First-principles data

formula; space group; case; method; remark; result
elemental rhodium (Rh); Fm3̄m, cubic; (110) surface plane, reconstruction not included; GGA-PBEsol; not checked against measurements; surface energy σ 2.88 J m-2
a free-standing (110) film of 6 cation layers cut from tetragonal (P42/nmc) ZrO2; -; indexed on a 3.6 × 3.6 × 5.2 Å cell, with 2 × (O added as a peroxide) on each face per 26 Å² cell; HSE06 on r2SCAN+rVV10 geometries; "not checked against measurements; it may have no barrier to the lower form; only metastable"; "surface energy σ (mean of both faces, relative to the crystal and free O2 at 0 K) 1.98 J m-2; relative energy ΔE taking the bulk m-phase (P21/c) and isolated O₂ at 0 K as zero 641.1 meV per cation; absolute vacuum-level difference between the two surfaces 0.01 eV"
12-cation-layer (112̄0) free-standing slab of La₂O₃ in the hexagonal P-3m1 phase; -; pristine surface, indexed using lattice parameters 3.9, 3.9 and 6.1 Å; r2SCAN on r2SCAN+rVV10 geometries; not checked against measurements; "surface energy σ (mean of both faces) 1.12 J m-2; energy referenced to the hexagonal bulk (P-3m1) 242.0 meV per cation; absolute vacuum-level difference between the two surfaces 0.00 eV"
a free-standing (001) film of 10 cation layers cut from rutile (P42/mnm) GeO2; -; 2×2 cell, with 8 H2O taken up on each face per 78 Å² cell; PBEsol on r2SCAN+rVV10 geometries; the same calculation in r2SCAN+rVV10 missed its lab check; "surface energy σ (mean of both faces, relative to the crystal and free H2O at 0 K) -0.56 J m-2; adsorption energy per H₂O relative to the bare film (negative if favorable) -1.644 eV"